First-principles data

According to DFT (r2SCAN), Ni8Pt [P-3m1] has a maximum on-site magnetic moment of 0.89 μ_B, a spontaneous magnetization of 0.72 T, an absolute spin polarisation at the Fermi level of 73 % and an E(lowest non-FM order) − E(FM) of 6 meV per magnetic atom.
According to DFT (r2SCAN), Gd2GeO5 [P2_1/c] (remark: the magnetic order is undecided) has a maximum on-site magnetic moment of 6.86 μ_B, a spontaneous magnetization of 0.00 T and an E(lowest non-FM order) − E(FM) of -2 meV per magnetic atom.
At the DFT (r2SCAN) level, MnReGe2 [P2_1] shows a maximum on-site magnetic moment of 3.44 μ_B and an E(lowest non-FM order) − E(FM) of -53 meV per magnetic atom.
According to DFT (r2SCAN), GaZn4Mn4 [I4/mmm] has a maximum on-site magnetic moment of 3.84 μ_B, a spontaneous magnetization of 0.00 T, an absolute spin polarisation at the Fermi level of 0.00 % and an E(lowest non-FM order) − E(FM) of -14 meV per magnetic atom.
According to DFT (r2SCAN), Pt2IrFe [I4/mmm] has a maximum on-site magnetic moment of 3.44 μ_B, a spontaneous magnetization of 1.00 T, an absolute spin polarisation at the Fermi level of 18 % and an E(lowest non-FM order) − E(FM) of 60 meV per magnetic atom.
At the DFT (r2SCAN) level, CrTi4C5 [I4/m] shows a maximum on-site magnetic moment of 1.71 μ_B, a spontaneous magnetization of 0.00 T, an absolute spin polarisation at the Fermi level of 0.00 % and an E(lowest non-FM order) − E(FM) of -58 meV per magnetic atom.
According to DFT (r2SCAN), NaMnC [P4/nmm] has a maximum on-site magnetic moment of 2.67 μ_B, a spontaneous magnetization of 0.00 T, an absolute spin polarisation at the Fermi level of 0.00 % and an E(lowest non-FM order) − E(FM) of -110 meV per magnetic atom.
At the DFT (r2SCAN) level, Cu2W5V3 [R-3m] shows a maximum on-site magnetic moment of 1.42 μ_B, a spontaneous magnetization of 0.00 T, an absolute spin polarisation at the Fermi level of 0.00 % and an E(lowest non-FM order) − E(FM) of -58 meV per magnetic atom.
According to DFT (r2SCAN), VO2 [Pbcn] has a maximum on-site magnetic moment of 0.87 μ_B, a spontaneous magnetization of 0.40 T, an absolute spin polarisation at the Fermi level of 100 % and an E(lowest non-FM order) − E(FM) of 24 meV per magnetic atom.
At the DFT (r2SCAN) level, Cr2Ti4SiC5 [P6_3/mmc] shows a maximum on-site magnetic moment of 1.79 μ_B, a spontaneous magnetization of 0.36 T, an absolute spin polarisation at the Fermi level of 29 % and an E(lowest non-FM order) − E(FM) of 6 meV per magnetic atom.
At the PBE0 level, NiTeO4 [Pnc2] shows a maximum on-site magnetic moment of 1.72 μ_B, a spontaneous magnetization of 0.00 T and an E(lowest non-FM order) − E(FM) of -10 meV per magnetic atom.
According to DFT (r2SCAN), CoSr2Se4 [Pnma] has a maximum on-site magnetic moment of 2.07 μ_B, a spontaneous magnetization of 0.00 T, an absolute spin polarisation at the Fermi level of 0.00 % and an E(lowest non-FM order) − E(FM) of -47 meV per magnetic atom.
At the DFT (r2SCAN) level, GaIn2MnTi4 [Pmmm] shows a maximum on-site magnetic moment of 3.63 μ_B, a spontaneous magnetization of 0.00 T, an absolute spin polarisation at the Fermi level of 0.00 % and an E(lowest non-FM order) − E(FM) of -21 meV per magnetic atom.
According to r2SCAN+rVV10, Mn3MoNbP5 [P6_3mc] has a maximum on-site magnetic moment of 2.81 μ_B, a spontaneous magnetization of 0.00 T, an absolute spin polarisation at the Fermi level of 0.00 % and an E(lowest non-FM order) − E(FM) of -44 meV per magnetic atom.
According to r2SCAN+U, iron trifluoride [P4_12_12] has a maximum on-site magnetic moment of 3.86 μ_B, a spontaneous magnetization of 0.00 T and an E(lowest non-FM order) − E(FM) of -102 meV per magnetic atom. When FeF3 (R-3c) is measured, the saturation magnetisation is 0.004 T (300 K, weak ferromagnetic moment). When FeF3 (pyrochlore, Fd-3m) is measured, the ordered moment is 3.32 μB (for Fe, neutron diffraction).
At the r2SCAN+rVV10 level, Ir2SnO7 [P2_1/c] shows a maximum on-site magnetic moment of 0.29 μ_B, a spontaneous magnetization of 0.00 T, an absolute spin polarisation at the Fermi level of 0.00 % and an E(lowest non-FM order) − E(FM) of -20 meV per magnetic atom.
At the DFT (r2SCAN) level, HgCuPu [Imma] shows a maximum on-site magnetic moment of 5.15 μ_B, a spontaneous magnetization of 0.00 T, an absolute spin polarisation at the Fermi level of 0.00 % and an E(lowest non-FM order) − E(FM) of -17 meV per magnetic atom.
According to r2SCAN+U, CuLaO3 [Pnma] has a maximum on-site magnetic moment of 0.80 μ_B, a spontaneous magnetization of 0.00 T and an E(lowest non-FM order) − E(FM) of -185 meV per magnetic atom.
At the DFT (r2SCAN) level, Ru3CrO8 [Cmmm] shows a maximum on-site magnetic moment of 2.02 μ_B, a spontaneous magnetization of 0.04 T, an absolute spin polarisation at the Fermi level of 20 % and an E(lowest non-FM order) − E(FM) of -77 meV per magnetic atom.
According to DFT (r2SCAN), GaScMnYO6 [P31m] (remark: the magnetic order is undecided) has a maximum on-site magnetic moment of 3.16 μ_B, a spontaneous magnetization of 0.13 T and an E(lowest non-FM order) − E(FM) of -79 meV per magnetic atom.
At the DFT (r2SCAN) level, Mn2Ru2Al [I4/mmm] shows a maximum on-site magnetic moment of 3.52 μ_B, a spontaneous magnetization of 0.00 T, an absolute spin polarisation at the Fermi level of 0.00 % and an E(lowest non-FM order) − E(FM) of -222.2 meV per magnetic atom.
At the DFT (r2SCAN) level, Ba4TiTa3O12 [P4/mmm] shows a maximum on-site magnetic moment of 0.65 μ_B, a spontaneous magnetization of 0.00 T, an absolute spin polarisation at the Fermi level of 0.00 % and an E(lowest non-FM order) − E(FM) of -52 meV per magnetic atom.
According to r2SCAN+U, Y2Co(SO4)2(TeO3)2 [P-1] (remark: the magnetic order is undecided) has a maximum on-site magnetic moment of 2.61 μ_B, a spontaneous magnetization of 0.12 T and an E(lowest non-FM order) − E(FM) of -1 meV per magnetic atom.
According to DFT (r2SCAN), Sn6ZnTi [P-3] (remark: the magnetic order is undecided) has a maximum on-site magnetic moment of 1.41 μ_B, a spontaneous magnetization of 0.05 T, an absolute spin polarisation at the Fermi level of 41 % and an E(lowest non-FM order) − E(FM) of 0.0 meV per magnetic atom.